Relaxed structures from a DFT study of these cases:
- (dimethylamino)trimethylsilane adsorbed on bare β-Mo2N(001)
- the reaction SiMe3(NMe2) → C5H14NSi* + H* (by C-H scission, on the surface's metal atoms; SiMe3(NMe2) = (dimethylamino)trimethylsilane) on bare β-Mo2N(001)
- the reaction SiMe3(NMe2) → SiMe3* + NMe2* (SiMe3(NMe2) = (dimethylamino)trimethylsilane) on bare β-Mo2N(001)

They can include metastable forms and reference structures, such as a clean host or a free molecule. Learned potentials proposed many of the starting structures, and made any amorphous part.

A slab (C5H15Mo64N33Si), relaxed in r2SCAN+rVV10 with the first 48 atoms held:
118
Lattice="12.0144 0 0 0 12.0144 0 0 0 27.5" pbc="T T F"
Mo 3.004 0 6
Mo 9.011 0 6
Mo 0 3.004 6
Mo 6.007 3.004 6
Mo 3.004 6.007 6
Mo 9.011 6.007 6
Mo 0 9.011 6
Mo 6.007 9.011 6
N 4.505 1.502 6.11
N 10.513 1.502 6.11
N 1.502 4.505 6.11
N 7.509 4.505 6.11
N 4.505 7.509 6.11
N 10.513 7.509 6.11
N 1.502 10.513 6.11
N 7.509 10.513 6.11
Mo 0 0 6.221
Mo 6.007 0 6.221
Mo 3.004 3.004 6.221
Mo 9.011 3.004 6.221
Mo 0 6.007 6.221
Mo 6.007 6.007 6.221
Mo 3.004 9.011 6.221
Mo 9.011 9.011 6.221
Mo 1.502 1.502 7.975
Mo 7.509 1.502 7.975
Mo 4.505 4.505 7.975
Mo 10.513 4.505 7.975
Mo 1.502 7.509 7.975
Mo 7.509 7.509 7.975
Mo 4.505 10.513 7.975
Mo 10.513 10.513 7.975
N 3.004 0 8.085
N 9.011 0 8.085
N 0 3.004 8.085
N 6.007 3.004 8.085
N 3.004 6.007 8.085
N 9.011 6.007 8.085
N 0 9.011 8.085
N 6.007 9.011 8.085
Mo 4.505 1.502 8.196
Mo 10.513 1.502 8.196
Mo 1.502 4.505 8.196
Mo 7.509 4.505 8.196
Mo 4.505 7.509 8.196
Mo 10.513 7.509 8.196
Mo 1.502 10.513 8.196
Mo 7.509 10.513 8.196
N 1.505 1.498 10.044
N 7.506 1.504 10.078
N 4.499 4.497 10.075
N 10.514 4.504 10.074
N 1.5 7.512 10.078
N 7.509 7.509 10.083
N 4.499 10.52 10.069
N 10.521 10.519 10.076
Mo 0.023 0.012 10.177
Mo 5.996 0.01 10.183
Mo 2.992 2.98 10.176
Mo 9.007 3.007 10.181
Mo 6.004 6 10.181
Mo 12.011 6.011 10.182
Mo 2.994 9.022 10.182
Mo 9.018 9.014 10.181
Mo 2.994 0.01 10.325
Mo 0.005 2.999 10.316
Mo 6.005 3.002 10.303
Mo 3.007 6.012 10.298
Mo 9.01 6.008 10.303
Mo 0.002 9.013 10.303
Mo 6.009 9.011 10.299
Mo 9.006 12.011 10.298
Mo 4.512 1.497 11.987
Mo 10.495 1.499 11.956
Mo 1.504 4.524 11.956
Mo 7.51 4.505 11.961
Mo 4.508 7.507 11.96
Mo 10.514 7.508 11.962
Mo 1.506 10.506 11.985
Mo 7.512 10.51 11.962
Mo 1.472 1.531 12.133
Mo 7.52 1.502 12.066
Mo 10.512 4.505 12.059
Mo 4.54 4.553 12.062
Mo 1.502 7.5 12.066
Mo 7.507 7.511 12.07
Mo 4.524 10.494 12.052
Mo 10.466 10.478 12.062
N 3.017 3.031 12.292
N 3.018 8.995 12.348
N 6.023 12 12.349
N 11.988 12 12.294
N 9.007 3.012 12.366
N 6.026 6.022 12.377
N 12.006 6.012 12.366
N 8.997 8.992 12.377
H 4.179 1.997 14.262
H 0.829 3.844 14.347
H 1.031 10.836 14.286
H 11.173 2.157 14.35
H 4.688 0.301 14.53
N 1.229 1.778 14.511
H 2.736 10.351 14.523
H 11.58 0.459 14.697
H 2.533 3.454 14.685
C 11.848 1.491 14.913
C 1.504 3.178 14.908
C 4.126 1.138 14.954
C 1.901 10.903 14.963
Si 2.363 0.658 15.367
H 4.667 1.47 15.845
H 1.594 10.359 15.862
H 11.692 1.695 15.98
H 1.305 3.335 15.975
C 2.148 0.878 17.216
H 1.144 0.621 17.561
H 2.38 1.89 17.555
H 2.844 0.203 17.721

A slab (C5H15Mo64N33Si), relaxed in r2SCAN+rVV10 with the first 48 atoms held:
118
Lattice="12.0144 0 0 0 12.0144 0 0 0 27.5" pbc="T T F"
Mo 3.004 0 6
Mo 9.011 0 6
Mo 0 3.004 6
Mo 6.007 3.004 6
Mo 3.004 6.007 6
Mo 9.011 6.007 6
Mo 0 9.011 6
Mo 6.007 9.011 6
N 4.505 1.502 6.11
N 10.513 1.502 6.11
N 1.502 4.505 6.11
N 7.509 4.505 6.11
N 4.505 7.509 6.11
N 10.513 7.509 6.11
N 1.502 10.513 6.11
N 7.509 10.513 6.11
Mo 0 0 6.221
Mo 6.007 0 6.221
Mo 3.004 3.004 6.221
Mo 9.011 3.004 6.221
Mo 0 6.007 6.221
Mo 6.007 6.007 6.221
Mo 3.004 9.011 6.221
Mo 9.011 9.011 6.221
Mo 1.502 1.502 7.975
Mo 7.509 1.502 7.975
Mo 4.505 4.505 7.975
Mo 10.513 4.505 7.975
Mo 1.502 7.509 7.975
Mo 7.509 7.509 7.975
Mo 4.505 10.513 7.975
Mo 10.513 10.513 7.975
N 3.004 0 8.085
N 9.011 0 8.085
N 0 3.004 8.085
N 6.007 3.004 8.085
N 3.004 6.007 8.085
N 9.011 6.007 8.085
N 0 9.011 8.085
N 6.007 9.011 8.085
Mo 4.505 1.502 8.196
Mo 10.513 1.502 8.196
Mo 1.502 4.505 8.196
Mo 7.509 4.505 8.196
Mo 4.505 7.509 8.196
Mo 10.513 7.509 8.196
Mo 1.502 10.513 8.196
Mo 7.509 10.513 8.196
N 4.509 10.509 10.044
N 1.504 1.501 10.074
N 7.503 1.494 10.076
N 4.504 4.509 10.078
N 10.513 4.505 10.083
N 1.51 7.515 10.075
N 7.503 7.515 10.069
N 10.51 10.514 10.078
Mo 12.011 0.003 10.181
Mo 3 3.008 10.182
Mo 9.007 2.997 10.182
Mo 0.008 6.01 10.181
Mo 5.998 6.018 10.183
Mo 3.027 9.022 10.177
Mo 9 9.02 10.182
Mo 5.995 11.991 10.176
Mo -0.001 3.005 10.304
Mo 6.011 3.01 10.298
Mo 3.006 6.01 10.303
Mo 9.012 6.006 10.299
Mo 5.998 9.02 10.324
Mo 12.011 9.009 10.298
Mo 3.008 12.01 10.316
Mo 9.009 12.013 10.303
Mo 4.509 1.521 11.956
Mo 10.514 1.5 11.963
Mo 1.504 4.504 11.961
Mo 7.513 4.503 11.962
Mo 4.511 7.504 11.988
Mo 10.515 7.506 11.961
Mo 1.484 10.51 11.957
Mo 7.516 10.509 11.985
Mo 1.501 1.503 12.059
Mo 7.543 1.55 12.062
Mo 4.506 4.495 12.067
Mo 10.511 4.507 12.07
Mo 1.455 7.476 12.062
Mo 7.527 7.492 12.052
Mo 4.477 10.542 12.133
Mo 10.523 10.512 12.067
N 6.021 0.026 12.293
N 6.022 5.992 12.348
N 2.977 8.998 12.294
N 9.027 8.997 12.349
N 12.011 0.008 12.366
N 2.996 3.007 12.367
N 9.03 3.017 12.377
N 12.002 5.989 12.377
H 3.851 0.844 14.349
H 4.005 7.836 14.278
H 7.186 10.982 14.276
H 2.164 11.189 14.346
H 5.706 7.333 14.517
H 7.674 9.28 14.533
N 4.231 10.788 14.511
H 5.55 0.437 14.691
H 2.554 9.485 14.69
C 4.519 0.17 14.911
C 2.831 10.515 14.909
C 4.874 7.891 14.957
C 7.12 10.119 14.963
Si 5.352 9.655 15.368
H 4.56 7.346 15.852
H 7.662 10.438 15.858
H 4.318 0.327 15.977
H 2.675 10.718 15.975
C 5.13 9.871 17.216
H 4.124 9.618 17.557
H 5.366 10.88 17.56
H 5.821 9.19 17.723

A slab (C5H15Mo64N33Si), relaxed in r2SCAN+rVV10 with the first 48 atoms held:
118
Lattice="12.0144 0 0 0 12.0144 0 0 0 27.5" pbc="T T F"
Mo 3.004 0 6
Mo 9.011 0 6
Mo 0 3.004 6
Mo 6.007 3.004 6
Mo 3.004 6.007 6
Mo 9.011 6.007 6
Mo 0 9.011 6
Mo 6.007 9.011 6
N 4.505 1.502 6.11
N 10.513 1.502 6.11
N 1.502 4.505 6.11
N 7.509 4.505 6.11
N 4.505 7.509 6.11
N 10.513 7.509 6.11
N 1.502 10.513 6.11
N 7.509 10.513 6.11
Mo 0 0 6.221
Mo 6.007 0 6.221
Mo 3.004 3.004 6.221
Mo 9.011 3.004 6.221
Mo 0 6.007 6.221
Mo 6.007 6.007 6.221
Mo 3.004 9.011 6.221
Mo 9.011 9.011 6.221
Mo 1.502 1.502 7.975
Mo 7.509 1.502 7.975
Mo 4.505 4.505 7.975
Mo 10.513 4.505 7.975
Mo 1.502 7.509 7.975
Mo 7.509 7.509 7.975
Mo 4.505 10.513 7.975
Mo 10.513 10.513 7.975
N 3.004 0 8.085
N 9.011 0 8.085
N 0 3.004 8.085
N 6.007 3.004 8.085
N 3.004 6.007 8.085
N 9.011 6.007 8.085
N 0 9.011 8.085
N 6.007 9.011 8.085
Mo 4.505 1.502 8.196
Mo 10.513 1.502 8.196
Mo 1.502 4.505 8.196
Mo 7.509 4.505 8.196
Mo 4.505 7.509 8.196
Mo 10.513 7.509 8.196
Mo 1.502 10.513 8.196
Mo 7.509 10.513 8.196
N 1.507 1.505 10.086
N 7.503 1.496 10.081
N 4.506 4.513 10.06
N 10.516 4.51 10.086
Mo 5.999 6.025 10.149
N 1.509 7.509 10.06
N 7.502 7.507 10.056
N 4.504 10.505 10.057
N 10.507 10.507 10.082
Mo 12.013 0.001 10.183
Mo 3.01 3.014 10.185
Mo 9.011 3.002 10.183
Mo 0.009 6.014 10.185
Mo 3.021 9.002 10.152
Mo 8.997 8.998 10.178
Mo 5.997 12 10.178
Mo 9.015 0.004 10.302
Mo 6.01 3.007 10.302
Mo 12.012 3.002 10.307
Mo 3.005 6.009 10.305
Mo 9.003 6.006 10.309
Mo 0.003 9.014 10.301
Mo 6.006 9.01 10.313
Mo 3.001 12.005 10.31
Mo 1.482 4.487 11.948
Mo 7.538 10.543 11.942
Mo 4.509 1.502 11.96
Mo 10.514 1.504 11.964
Mo 7.504 4.506 11.962
Mo 4.479 7.482 12.038
Mo 10.512 7.512 11.964
Mo 1.502 10.506 11.961
Mo 1.502 1.479 12.072
Mo 7.528 1.537 12.069
Mo 4.48 4.457 12.055
Mo 10.49 4.506 12.072
Mo 1.455 7.485 12.054
Mo 7.54 7.549 12.075
Mo 4.545 10.542 12.074
Mo 10.549 10.534 12.069
N 6.036 0.031 12.344
N 6.018 5.989 12.264
N 2.986 9.022 12.269
N 9.043 9.041 12.342
N 0.006 0.01 12.375
N 2.985 2.98 12.372
N 9.02 3.008 12.374
N 11.993 5.989 12.37
H 3.801 5.155 14.305
H 2.154 6.813 14.311
H 7.187 6.963 14.291
H 3.985 10.19 14.3
H 7.624 8.708 14.398
H 5.725 10.63 14.441
N 4.218 7.217 14.474
H 5.517 5.534 14.643
H 2.545 8.526 14.647
C 4.49 5.816 14.863
C 2.82 7.498 14.867
C 7.113 7.881 14.905
C 4.894 10.106 14.926
Si 5.348 8.335 15.332
H 7.699 7.651 15.799
H 4.646 10.674 15.828
H 4.286 5.65 15.928
H 2.656 7.295 15.933
C 5.135 8.105 17.18
H 5.385 7.096 17.513
H 4.127 8.341 17.526
H 5.819 8.79 17.69

A slab (C5H15Mo64N33Si), relaxed in r2SCAN+rVV10 with the first 48 atoms held:
118
Lattice="12.0144 0 0 0 12.0144 0 0 0 27.5" pbc="T T F"
Mo 3.004 0 6
Mo 9.011 0 6
Mo 0 3.004 6
Mo 6.007 3.004 6
Mo 3.004 6.007 6
Mo 9.011 6.007 6
Mo 0 9.011 6
Mo 6.007 9.011 6
N 4.505 1.502 6.11
N 10.513 1.502 6.11
N 1.502 4.505 6.11
N 7.509 4.505 6.11
N 4.505 7.509 6.11
N 10.513 7.509 6.11
N 1.502 10.513 6.11
N 7.509 10.513 6.11
Mo 0 0 6.221
Mo 6.007 0 6.221
Mo 3.004 3.004 6.221
Mo 9.011 3.004 6.221
Mo 0 6.007 6.221
Mo 6.007 6.007 6.221
Mo 3.004 9.011 6.221
Mo 9.011 9.011 6.221
Mo 1.502 1.502 7.975
Mo 7.509 1.502 7.975
Mo 4.505 4.505 7.975
Mo 10.513 4.505 7.975
Mo 1.502 7.509 7.975
Mo 7.509 7.509 7.975
Mo 4.505 10.513 7.975
Mo 10.513 10.513 7.975
N 3.004 0 8.085
N 9.011 0 8.085
N 0 3.004 8.085
N 6.007 3.004 8.085
N 3.004 6.007 8.085
N 9.011 6.007 8.085
N 0 9.011 8.085
N 6.007 9.011 8.085
Mo 4.505 1.502 8.196
Mo 10.513 1.502 8.196
Mo 1.502 4.505 8.196
Mo 7.509 4.505 8.196
Mo 4.505 7.509 8.196
Mo 10.513 7.509 8.196
Mo 1.502 10.513 8.196
Mo 7.509 10.513 8.196
N 4.501 10.509 10.041
N 1.506 1.496 10.077
N 7.503 1.497 10.073
N 4.504 4.508 10.078
N 10.513 4.506 10.082
N 1.508 7.516 10.067
N 7.505 7.513 10.079
N 10.517 10.511 10.077
Mo 3.002 3.001 10.184
Mo 9.006 3.001 10.181
Mo 0.003 6.011 10.175
Mo 6.006 6.013 10.188
Mo 3.02 9.031 10.187
Mo 9.011 9.008 10.183
Mo 0.009 12.01 10.189
Mo 5.991 11.999 10.152
Mo 9.016 0.002 10.298
Mo 6.009 3.009 10.299
Mo 12.01 2.998 10.304
Mo 3.001 6.003 10.298
Mo 9.007 6.005 10.305
Mo 5.991 9.016 10.325
Mo 12.009 9.005 10.301
Mo 3.008 12 10.326
Mo 4.51 1.522 11.952
Mo 10.513 1.5 11.965
Mo 1.501 4.498 11.957
Mo 7.506 4.507 11.965
Mo 1.46 7.459 12.049
Mo 4.496 7.496 11.979
Mo 10.506 7.508 11.959
Mo 1.489 10.503 11.991
Mo 7.531 10.517 11.951
Mo 1.503 1.511 12.064
Mo 7.551 1.542 12.059
Mo 4.504 4.498 12.067
Mo 10.514 4.504 12.069
Mo 7.51 7.513 12.066
Mo 4.528 10.539 12.132
Mo 10.493 10.512 12.066
N 6.04 0.027 12.268
N 2.993 8.993 12.302
N 11.998 0.01 12.355
N 2.999 3.007 12.374
N 9.026 3.022 12.375
N 6.014 5.998 12.363
N 11.999 5.991 12.376
N 9.011 9.003 12.375
H 1.833 11.069 14.21
H 4.803 7.839 14.306
H 5.147 0.777 14.424
H 1.218 9.383 14.357
N 4.67 10.729 14.53
H 6.758 11.078 14.471
H 3.415 0.432 14.647
H 3.148 7.278 14.658
H 6.304 9.373 14.684
C 4.423 0.123 14.927
C 1.768 10.181 14.871
C 3.978 7.878 15.041
C 6.051 10.396 14.961
Si 3.489 9.653 15.382
H 1.154 10.499 15.717
H 4.361 7.384 15.937
H 4.56 0.263 16.007
H 6.174 10.527 16.044
C 3.625 9.925 17.23
H 3.342 10.933 17.536
H 4.619 9.709 17.626
H 2.93 9.235 17.718

A slab (C5H15Mo64N33Si), relaxed in r2SCAN+rVV10 with the first 48 atoms held:
118
Lattice="12.0144 0 0 0 12.0144 0 0 0 27.5" pbc="T T F"
Mo 3.004 0 6
Mo 9.011 0 6
Mo 0 3.004 6
Mo 6.007 3.004 6
Mo 3.004 6.007 6
Mo 9.011 6.007 6
Mo 0 9.011 6
Mo 6.007 9.011 6
N 4.505 1.502 6.11
N 10.513 1.502 6.11
N 1.502 4.505 6.11
N 7.509 4.505 6.11
N 4.505 7.509 6.11
N 10.513 7.509 6.11
N 1.502 10.513 6.11
N 7.509 10.513 6.11
Mo 0 0 6.221
Mo 6.007 0 6.221
Mo 3.004 3.004 6.221
Mo 9.011 3.004 6.221
Mo 0 6.007 6.221
Mo 6.007 6.007 6.221
Mo 3.004 9.011 6.221
Mo 9.011 9.011 6.221
Mo 1.502 1.502 7.975
Mo 7.509 1.502 7.975
Mo 4.505 4.505 7.975
Mo 10.513 4.505 7.975
Mo 1.502 7.509 7.975
Mo 7.509 7.509 7.975
Mo 4.505 10.513 7.975
Mo 10.513 10.513 7.975
N 3.004 0 8.085
N 9.011 0 8.085
N 0 3.004 8.085
N 6.007 3.004 8.085
N 3.004 6.007 8.085
N 9.011 6.007 8.085
N 0 9.011 8.085
N 6.007 9.011 8.085
Mo 4.505 1.502 8.196
Mo 10.513 1.502 8.196
Mo 1.502 4.505 8.196
Mo 7.509 4.505 8.196
Mo 4.505 7.509 8.196
Mo 10.513 7.509 8.196
Mo 1.502 10.513 8.196
Mo 7.509 10.513 8.196
N 7.506 1.498 10.042
N 1.504 1.501 10.079
Mo 8.996 2.988 10.15
N 4.51 4.503 10.079
N 10.508 4.5 10.072
N 1.502 7.509 10.082
N 7.508 7.515 10.077
N 4.513 10.518 10.068
N 10.507 10.517 10.077
Mo 6.03 0.017 10.19
Mo 12.011 0 10.185
Mo 3.008 3.005 10.187
Mo 6.004 6.008 10.183
Mo 12.011 6.002 10.18
Mo 3.008 9.013 10.175
Mo 9.006 9.02 10.19
Mo 8.996 0.003 10.326
Mo 0.005 3.005 10.299
Mo 6.011 2.986 10.324
Mo 3.001 6.003 10.305
Mo 9.013 6.012 10.297
Mo 6.001 9.005 10.302
Mo 12.008 9.005 10.303
Mo 3 12.012 10.298
Mo 4.49 1.493 11.975
Mo 10.531 1.507 11.952
Mo 1.504 4.502 11.966
Mo 7.513 4.527 11.951
Mo 4.505 7.503 11.96
Mo 10.512 7.51 11.967
Mo 1.494 10.514 11.958
Mo 7.499 10.499 11.995
Mo 1.499 1.499 12.067
Mo 7.533 1.517 12.133
Mo 4.511 4.503 12.067
Mo 10.553 4.548 12.058
Mo 1.502 7.512 12.069
Mo 7.509 7.483 12.065
Mo 4.454 10.476 12.05
Mo 10.526 10.512 12.063
N 9.033 3.036 12.264
N 5.984 12.006 12.307
N 2.995 3.01 12.364
N 0.019 6.022 12.372
N 5.998 6.007 12.375
N 2.988 8.998 12.374
N 9.022 8.992 12.351
N 0.004 12.011 12.373
H 6.456 10.228 14.247
H 8.165 10.812 14.212
H 4.833 1.685 14.364
H 9.801 2.163 14.396
N 7.75 1.64 14.529
H 8.051 3.736 14.488
H 9.496 0.423 14.621
H 6.359 3.24 14.707
H 4.316 0.046 14.808
C 7.244 10.737 14.823
C 9.17 1.424 14.906
C 7.389 3.01 14.976
C 4.927 0.894 15.127
Si 6.719 0.426 15.391
H 7.5 10.071 15.65
H 4.483 1.304 16.038
H 9.322 1.563 15.984
H 7.523 3.125 16.06
C 7.06 0.52 17.231
H 8.073 0.209 17.493
H 6.883 1.51 17.654
H 6.373 11.845 17.731

A slab (C5H15Mo64N33Si), relaxed in r2SCAN+rVV10 with the first 48 atoms held:
118
Lattice="12.0144 0 0 0 12.0144 0 0 0 27.5" pbc="T T F"
Mo 3.004 0 6
Mo 9.011 0 6
Mo 0 3.004 6
Mo 6.007 3.004 6
Mo 3.004 6.007 6
Mo 9.011 6.007 6
Mo 0 9.011 6
Mo 6.007 9.011 6
N 4.505 1.502 6.11
N 10.513 1.502 6.11
N 1.502 4.505 6.11
N 7.509 4.505 6.11
N 4.505 7.509 6.11
N 10.513 7.509 6.11
N 1.502 10.513 6.11
N 7.509 10.513 6.11
Mo 0 0 6.221
Mo 6.007 0 6.221
Mo 3.004 3.004 6.221
Mo 9.011 3.004 6.221
Mo 0 6.007 6.221
Mo 6.007 6.007 6.221
Mo 3.004 9.011 6.221
Mo 9.011 9.011 6.221
Mo 1.502 1.502 7.975
Mo 7.509 1.502 7.975
Mo 4.505 4.505 7.975
Mo 10.513 4.505 7.975
Mo 1.502 7.509 7.975
Mo 7.509 7.509 7.975
Mo 4.505 10.513 7.975
Mo 10.513 10.513 7.975
N 3.004 0 8.085
N 9.011 0 8.085
N 0 3.004 8.085
N 6.007 3.004 8.085
N 3.004 6.007 8.085
N 9.011 6.007 8.085
N 0 9.011 8.085
N 6.007 9.011 8.085
Mo 4.505 1.502 8.196
Mo 10.513 1.502 8.196
Mo 1.502 4.505 8.196
Mo 7.509 4.505 8.196
Mo 4.505 7.509 8.196
Mo 10.513 7.509 8.196
Mo 1.502 10.513 8.196
Mo 7.509 10.513 8.196
N 1.504 1.5 10.078
N 7.503 1.495 10.056
N 4.507 4.504 10.074
N 10.508 4.501 10.085
N 1.507 7.515 10.082
N 7.506 7.511 10.076
N 4.511 10.518 10.053
N 10.511 10.515 10.076
Mo 0 0.002 10.181
Mo 3.006 2.999 10.183
Mo 8.999 2.991 10.183
Mo 0.001 6.009 10.183
Mo 6.007 6.009 10.178
Mo 3.018 9.026 10.178
Mo 9.006 9.015 10.181
Mo 6.004 12.009 10.163
Mo 9.01 0.002 10.307
Mo 0.002 3.006 10.306
Mo 6.009 3.004 10.303
Mo 3 6.004 10.302
Mo 9.016 6.011 10.304
Mo 6.004 9.014 10.31
Mo 12.011 9.007 10.304
Mo 3.004 12.008 10.311
Mo 4.516 1.507 11.972
Mo 10.523 1.506 11.96
Mo 1.506 4.502 11.965
Mo 7.513 4.519 11.954
Mo 4.499 7.49 11.955
Mo 10.509 7.511 11.965
Mo 1.487 10.507 11.957
Mo 7.515 10.518 11.974
Mo 1.497 1.492 12.066
Mo 7.547 1.548 12.07
Mo 4.511 4.514 12.061
Mo 10.526 4.52 12.072
Mo 1.478 7.483 12.069
Mo 7.499 7.505 12.064
Mo 4.466 10.474 12.086
Mo 10.517 10.519 12.064
N 6.016 -0.001 12.291
N 2.971 8.979 12.34
N 12.012 0 12.37
N 2.999 3.01 12.352
N 9.034 3.032 12.365
N 6.008 6.006 12.369
N 12.01 6.002 12.377
N 9.018 9.003 12.35
H 7.642 1.269 14.219
H 4.716 1.628 14.153
H 4.115 11.262 14.209
H 4.947 9.639 14.26
H 7.948 10.888 14.365
C 4.554 10.48 14.86
H 7.507 9.358 15.156
C 7.306 1.518 15.267
C 4.893 1.62 15.266
H 7.243 2.605 15.341
C 7.597 10.437 15.31
H 3.721 10.083 15.443
H 4.96 2.675 15.547
N 6.069 0.894 15.634
H 3.996 1.189 15.712
H 8.135 1.169 15.885
Si 5.976 11.175 15.872
H 8.408 10.601 16.024
C 5.67 10.786 17.67
H 5.588 9.707 17.829
H 4.739 11.243 18.017
H 6.479 11.161 18.299

A slab (C5H15Mo64N33Si, net moment 2.7 μB), relaxed in r2SCAN+rVV10 with the first 48 atoms held:
118
Lattice="12.0144 0 0 0 12.0144 0 0 0 27.5" pbc="T T F"
Mo 3.004 0 6
Mo 9.011 0 6
Mo 0 3.004 6
Mo 6.007 3.004 6
Mo 3.004 6.007 6
Mo 9.011 6.007 6
Mo 0 9.011 6
Mo 6.007 9.011 6
N 4.505 1.502 6.11
N 10.513 1.502 6.11
N 1.502 4.505 6.11
N 7.509 4.505 6.11
N 4.505 7.509 6.11
N 10.513 7.509 6.11
N 1.502 10.513 6.11
N 7.509 10.513 6.11
Mo 0 0 6.221
Mo 6.007 0 6.221
Mo 3.004 3.004 6.221
Mo 9.011 3.004 6.221
Mo 0 6.007 6.221
Mo 6.007 6.007 6.221
Mo 3.004 9.011 6.221
Mo 9.011 9.011 6.221
Mo 1.502 1.502 7.975
Mo 7.509 1.502 7.975
Mo 4.505 4.505 7.975
Mo 10.513 4.505 7.975
Mo 1.502 7.509 7.975
Mo 7.509 7.509 7.975
Mo 4.505 10.513 7.975
Mo 10.513 10.513 7.975
N 3.004 0 8.085
N 9.011 0 8.085
N 0 3.004 8.085
N 6.007 3.004 8.085
N 3.004 6.007 8.085
N 9.011 6.007 8.085
N 0 9.011 8.085
N 6.007 9.011 8.085
Mo 4.505 1.502 8.196
Mo 10.513 1.502 8.196
Mo 1.502 4.505 8.196
Mo 7.509 4.505 8.196
Mo 4.505 7.509 8.196
Mo 10.513 7.509 8.196
Mo 1.502 10.513 8.196
Mo 7.509 10.513 8.196
N 4.512 10.504 10.036
N 1.508 1.499 10.058
N 7.494 1.496 10.078
N 4.493 4.499 10.071
N 10.511 4.507 10.07
N 1.506 7.524 10.076
N 7.515 7.501 10.075
N 10.521 10.527 10.076
Mo 0.045 0.014 10.2
Mo 2.997 2.966 10.179
Mo 8.999 2.991 10.182
Mo 0.012 6.02 10.182
Mo 6.004 5.988 10.175
Mo 3.012 9.033 10.174
Mo 9.026 9.011 10.173
Mo 5.984 12.003 10.179
Mo 5.995 2.998 10.298
Mo 12.001 3.011 10.3
Mo 3.006 6.016 10.3
Mo 9.013 6.006 10.292
Mo 0.005 9.022 10.298
Mo 6.027 8.994 10.281
Mo 3.012 12.006 10.271
Mo 9.002 12.011 10.3
Mo 4.503 7.482 11.946
Mo 7.539 10.514 11.948
Mo 10.478 1.501 11.953
Mo 1.507 4.53 11.952
Mo 7.504 4.501 11.952
Mo 10.518 7.514 11.951
Mo 4.447 1.471 12.052
Mo 7.533 1.546 12.064
Mo 10.486 4.531 12.051
Mo 4.566 4.552 12.057
Mo 1.46 7.476 12.064
Mo 7.51 7.512 12.057
Mo 10.473 10.454 12.059
Mo 1.538 10.566 12.056
Mo 4.476 10.552 12.098
Mo 1.398 1.574 12.176
N 3.021 3.043 12.262
N 3.01 8.93 12.29
N 6.091 12.011 12.297
N 11.959 11.986 12.293
N 9.011 3.039 12.373
N 6.04 6.021 12.383
N 11.98 6.003 12.371
N 9.001 8.98 12.382
H 5.294 9.738 13.917
Si 3.331 11.686 13.967
N 0.802 2.185 14.057
H 4.624 1.937 14.229
H 1.075 10.378 14.236
H 11.238 0.801 14.335
H 2.144 3.816 14.256
H 10.755 2.53 14.423
H 0.401 4.237 14.419
C 1.172 3.464 14.625
C 4.658 10.37 14.583
C 11.558 1.797 14.657
C 3.949 1.262 14.809
C 1.749 11.053 14.815
H 3.105 1.878 15.108
H 1.131 11.892 15.124
H 4.125 9.636 15.187
H 5.389 10.911 15.185
H 4.551 1.001 15.682
H 1.257 3.42 15.722
H 2.02 10.448 15.684
H 11.616 1.774 15.757

A slab (C5H15Mo64N33Si, net moment 2.4 μB), relaxed in r2SCAN+rVV10 with the first 48 atoms held:
118
Lattice="12.0144 0 0 0 12.0144 0 0 0 27.5" pbc="T T F"
Mo 3.004 0 6
Mo 9.011 0 6
Mo 0 3.004 6
Mo 6.007 3.004 6
Mo 3.004 6.007 6
Mo 9.011 6.007 6
Mo 0 9.011 6
Mo 6.007 9.011 6
N 4.505 1.502 6.11
N 10.513 1.502 6.11
N 1.502 4.505 6.11
N 7.509 4.505 6.11
N 4.505 7.509 6.11
N 10.513 7.509 6.11
N 1.502 10.513 6.11
N 7.509 10.513 6.11
Mo 0 0 6.221
Mo 6.007 0 6.221
Mo 3.004 3.004 6.221
Mo 9.011 3.004 6.221
Mo 0 6.007 6.221
Mo 6.007 6.007 6.221
Mo 3.004 9.011 6.221
Mo 9.011 9.011 6.221
Mo 1.502 1.502 7.975
Mo 7.509 1.502 7.975
Mo 4.505 4.505 7.975
Mo 10.513 4.505 7.975
Mo 1.502 7.509 7.975
Mo 7.509 7.509 7.975
Mo 4.505 10.513 7.975
Mo 10.513 10.513 7.975
N 3.004 0 8.085
N 9.011 0 8.085
N 0 3.004 8.085
N 6.007 3.004 8.085
N 3.004 6.007 8.085
N 9.011 6.007 8.085
N 0 9.011 8.085
N 6.007 9.011 8.085
Mo 4.505 1.502 8.196
Mo 10.513 1.502 8.196
Mo 1.502 4.505 8.196
Mo 7.509 4.505 8.196
Mo 4.505 7.509 8.196
Mo 10.513 7.509 8.196
Mo 1.502 10.513 8.196
Mo 7.509 10.513 8.196
N 4.508 10.509 10.042
N 1.492 1.495 10.094
N 7.492 1.497 10.077
N 4.496 4.496 10.09
N 10.506 4.508 10.062
N 1.508 7.523 10.068
N 7.52 7.516 10.081
N 10.51 10.522 10.053
Mo 12.007 12.009 10.06
Mo 2.987 2.959 10.235
Mo 8.992 2.995 10.182
Mo 0.009 6.028 10.167
Mo 6.016 5.997 10.177
Mo 3.023 9.031 10.168
Mo 9.023 9.024 10.184
Mo 5.983 12 10.17
Mo 3.016 0.018 10.285
Mo 6.012 3.014 10.308
Mo 11.987 2.998 10.295
Mo 3.011 6.014 10.294
Mo 9.008 5.999 10.297
Mo 6.018 9.007 10.298
Mo 12.003 8.998 10.289
Mo 8.983 11.995 10.282
Mo 1.523 4.53 11.925
Mo 10.515 7.522 11.95
Mo 4.475 1.501 12.019
Mo 10.638 1.575 12.002
Mo 7.509 4.503 11.974
Mo 10.49 4.534 12.043
Mo 4.505 7.478 11.954
Mo 10.431 10.43 12.043
Mo 1.542 10.529 12.043
Mo 7.534 10.523 11.956
Mo 7.565 1.545 12.062
Mo 4.522 4.531 12.076
Mo 1.452 7.469 12.05
Mo 7.487 7.498 12.065
Mo 4.478 10.61 12.111
N 11.985 11.946 12.101
Mo 1.491 1.539 12.151
N 6.077 0.033 12.291
N 3.035 8.925 12.273
N 9.028 3.039 12.373
N 3.017 3.061 12.395
N 6.021 5.994 12.382
N 11.984 6.005 12.353
N 8.967 8.962 12.397
N 11.877 1.895 13.828
H 0.15 4.003 13.895
Si 3.06 11.666 13.944
H 0.818 10.111 14.041
H 5.242 9.903 14.052
H 11.516 11.909 14.42
C 11.845 3.171 14.538
C 1.708 10.448 14.625
C 4.657 10.674 14.598
C 11.544 0.892 14.848
H 10.836 3.403 14.916
H 2.191 9.525 14.943
H 5.385 11.41 14.94
H 4.089 1.683 14.971
H 2.343 1.766 15.117
C 3.193 1.086 15.181
H 10.558 1.104 15.283
H 0.506 3.165 15.406
H 4.256 10.118 15.446
H 1.256 10.946 15.483
H 0.261 0.906 15.67
H 3.278 0.707 16.206
